With r2SCAN on HSE06 geometries, we obtain for the S_O–W_Hf pair in monoclinic hafnium(IV) oxide (space group P2_1/c, monoclinic) (charge +1, spin 1/2, on the O site with 4 Hf at a mean 2.20 Å, about C1 symmetry, nucleus: Hf with 7 O at 2.03 to 2.24 Å, 3.23 Å from the atom with the most spin) (remark: hardly checked against measurements for such a metal; the isotropic part lacks core polarization) an isotropic ¹⁷⁷Hf hyperfine coupling a of 10.1 MHz and an axial ¹⁷⁷Hf hyperfine coupling b (A∥ = a + 2b) of 0.48 MHz.